Simulation summary

formula, system, theory, remark, result
O vacancy with 2 Al occupying the place of 2 neighboring Hf in the interfacial region of amorphous HfO₂ on amorphous InGaZnO₄, at a depth of 5.7 Å in amorphous HfO₂ from interface 1, HSE06, one site in one model; a metastable level; the glass itself may hold the carrier; the defect moves or rebonds away from this site; this method missed its lab check, +1/0 CTL referenced to the VBM of amorphous InGaZnO₄ 0.75 eV
near-interfacial V_O with a neighboring 2 O → 2 N substitution in the a-SiO₂/a-InGaZnO₄ stack (model 2), at a depth of 3.2 Å in amorphous InGaZnO₄ from interface 1, r²SCAN, one site in one model; one charge is only metastable; the glass itself may hold the carrier; involves a charge at which two N have bonded as N2 or its anion; the defect moves or rebonds away from this site; a nearby site is lower; a lower state of another sort isn't counted; includes a wider rearrangement of the stack; an unsure charge correction; the same calculation in HSE06 missed its lab check, +6/0 CTL referenced to the VBM of amorphous InGaZnO₄ 1.68 eV
carbon substituting for oxygen near the interface of amorphous Al₂O₃ on amorphous InGaZnO₄, at a depth of 0.1 Å in amorphous InGaZnO₄ from interface 2, HISS, one site in one model; one charge is only metastable; the glass itself may hold the carrier; includes a wider rearrangement of the stack; an unsure charge correction; its depth differs with its charge; the same calculation in HSE06 missed its lab check, +4/+3 CTL referenced to the VBM of amorphous InGaZnO₄ 3.77 eV; +2/+1 CTL referenced to the VBM of amorphous InGaZnO₄ 3.62 eV